Calculated properties

Tb3CoO6 (terbium cobalt oxide) in Cmc21, #36; DFT-r2SCAN; ΔEf: -3.21 eV atom⁻¹
SrZnGe2 (strontium zinc germanide) in P21/m, #11; r2SCAN+rVV10; ΔEf: -0.47 eV atom⁻¹
PbTeSe3 in P21/c; r2SCAN+rVV10; ΔEf: -0.22 eV atom⁻¹
Cs16Cu16PoSe15 in Fmm2, #42; HSEsol; ΔEf: -0.81 eV atom⁻¹
PbSnS3 (lead tin sulfide) in Pnma, #62; r2SCAN+rVV10; ΔEf: -0.60 eV atom⁻¹
Ni5Cu4 in I4/mmm; DFT-r2SCAN; ΔEf: 0.06 eV atom⁻¹
Nd2Si2O7 in Fd-3m, #227; DFT-r2SCAN; ΔEf: -3.12 eV atom⁻¹
Cu2HgGeSeS3 in Pmn21; DFT-r2SCAN; ΔEf: -0.35 eV atom⁻¹
Cs3Au2Br11 in P21/c; r2SCAN+rVV10; ΔEf: -0.95 eV atom⁻¹
Y16Zr15TiO56 (yttrium zirconium titanium oxide) in R-3m, #166; DFT-r2SCAN; ΔEf: -3.78 eV atom⁻¹
stannite Cu2HgGeS4 in I-42m; DFT-r2SCAN; ΔEf: -0.38 eV atom⁻¹
Cu2SiTe3 in Cc, #9; r2SCAN+rVV10; ΔEf: -0.09 eV atom⁻¹
Cs3RbCu4(SO4)8 in P-1; r2SCAN+U; ΔEf: -1.49 eV atom⁻¹
Ti2NbGe2 (titanium niobium germanide) in P4/mbm, #127; DFT-r2SCAN; ΔEf: -0.68 eV atom⁻¹
CeSbSe in P4/nmm, #129; r2SCAN+rVV10; ΔEf: -1.66 eV atom⁻¹
Ba3Nb2S7 (barium niobium sulfide) in I4/mmm, #139; DFT-r2SCAN; ΔEf: -1.84 eV atom⁻¹